Calculated properties

[DFT-PBE] ordered InTe0.75S0.25, freestanding sheet: mean nearest-neighbor separation = 2.719 Å, distance between the outermost atomic planes = 3.842 Å, a = 6.041 Å, lattice parameter b = 8.510 Å, average distance from S to its 3 nearest neighbors = 2.585 Å, average distance from Te to its 3 nearest neighbors = 2.889 Å
[DFT-PBE] GeSi2 [C2/c], (001)-oriented surface, H-passivated thin film, t = 16.2 Å: slab thickness between the outermost non-H nuclei = 13.70 Å, smallest separation between two non-hydrogen atoms = 2.352 Å